Simulation summary

With HSE, we obtain for a neutral Cl vacancy (site 2 of 3) in CaMnCl6 in C2 (32-atom cell) a calculated max. energy gap near EF of 1.683 eV, a calculated HOMO-LUMO energy gap ΔEHL of 1.683 eV, a total spin moment per cell of 13 Bohr magnetons and a largest local spin magnetic moment μ_spin of 3.772 Bohr magnetons.
With HSE, we obtain for Ti3Pt3Ge2Si in Imm2 a calculated max. energy gap near EF of 1.661 eV and a calculated HOMO-LUMO energy gap ΔEHL of 1.661 eV.
With HSE, we obtain for the Cu(Lu)⁰ defect in LuCuO₂ in P6₃/mmc (32-atom supercell) a calculated max. energy gap near EF of 2.388 eV, a calculated HOMO-LUMO energy gap ΔEHL of 0.919 eV, a total spin moment per cell of 2 Bohr magnetons and a largest local spin magnetic moment μ_spin of 0.931 Bohr magnetons.
With HISS, we obtain for orthorhombic LaInO3 in Pnma a calculated max. energy gap near EF of 5.351 eV and a calculated HOMO-LUMO energy gap ΔEHL of 5.351 eV.